DFT results

reaction Ir(MeCp)* → Ir* + (MeCp)* on Ir(100)
functional: harmonic transition-state theory on RPBE//rev-vdW-DF2
log₁₀ of the forward rate constant kf (s⁻¹) at 200 °C: -9.2
log₁₀ of the forward rate constant kf (s⁻¹) at 300 °C: -5.5
log₁₀ of the forward rate constant kf (s⁻¹) at 400 °C: -2.9
log10 of the reverse rate constant in s⁻¹ at 300 °C, per site at unit coverages: 0.0

bare Rh(111), Ta atom (in Cl4Ta; bonded to 4 Cl, and to 3 Rh of the surface) of the adsorbed product of the step TaCl5 → TaCl4* + Cl*, coverage 1.01 per nm²
functional: r2SCAN ΔSCF on r2SCAN+rVV10 geometries
remark: not checked against measurements; the product may have lower forms; less sure for a transition metal in a compound
shift in Ta 4f7/2 core ionisation energy (binding energy plus adsorbate-free surface work function) relative to tantalum attached to 5 Cl in TaCl5 gas: -4.32 eV
tantalum 4f7/2 chemical shift (initial-state part, relative to tantalum bonded to 5 Cl in TaCl5 vapour, after adding the work function of the surface without adsorbates): -1.33 eV
final-state (FS) term of the Ta 4f7/2 CLS (ref. Ta bound to 5 Cl in TaCl5 gas, adsorbate-free surface WF added): -2.99 eV

baddeleyite (zirconia), Y-on-Zr substitution next to a vacant O site (Y(Zr)–Va(O)), charge +1, on the O site with 3 Zr at 2.05 to 2.16 Å, atom: Zr with 6 O at 2.04 to 2.16 Å, 2.3 Å from the defect
functional: r2SCAN
ground-state partial charge on zirconium from Bader analysis: 2.62 e
change in Zr Bader charge relative to the perfect crystal: -0.04 e

outward diffusion of N at the Al-terminated Al3Ta(110) surface, the most weakly bound atom of an adsorbed layer of 4.3 N atoms/nm² (3 per cell), with the others left on the surface, from its most stable site 2.15 to 5 Å deep to that up to 2.15 Å deep
functional: r2SCAN+rVV10 on rescaled rev-vdW-DF2 geometries
remark: not checked against measurements
overall energy barrier without zero-point correction: 0.80 eV

anatase TiO2:Zn,Ta (1 Zn and 2 Ta at Ti sites, 16-formula-unit cell), most stable of the configurations tested, unstressed P-4m2 structure, axes as in ideal anatase with a ≤ b, single-domain constant-strain values at 0 K
functional: PBEsol
remark: the same calculation in r2SCAN+rVV10 missed its lab check
Tr(ε_static)/3: 50.6
static relative permittivity along the a axis: 63.0
εb(0): 63.0
c-axis static κ: 25.9

single Ti adatom on hydroxylated α-Al2O3(0001), with 15.3 bridging OH per nm², not restricted to non-reactive adsorption
functional: PBEsol
remark: the same calculation in r2SCAN+rVV10 missed its lab check; includes the adatoms' reaction with the surface's H; it reacts with the surface, and a lower structure may well be missing
adatom binding energy Eb, free-atom reference (positive = bound): 6.67 eV

niobium trialuminide (NbAl3) (I4/mmm), Au-on-Nb substitution (Au(Nb))
functional: r2SCAN
remark: not checked against measurements
heat of solution of gold (references: bulk Au and bulk Nb): 2.22 eV

amorphous-phase Si4O5N2, reaction Si-O + HBr → Si-Br + H-O of one molecule with one Si-O bond, at one 1.64 Å bond picked for a low transition state and for a low product, with the attacked Si bonded to 3 O and 1 N, and the leaving O to 2 Si at an angle of 94° to the bond, with the molecule beside it, before it reacts
functional: r2SCAN+rVV10
remark: a learned potential made the glass
internuclear distance r between the attacked silicon and the leaving oxygen: 1.64 Å
distance from the molecule-derived Br to the attacked Si site: 3.99 Å
distance between the Br of the molecule and the transferred H: 1.44 Å
distance of the transferred hydrogen atom from the leaving oxygen atom: 3.92 Å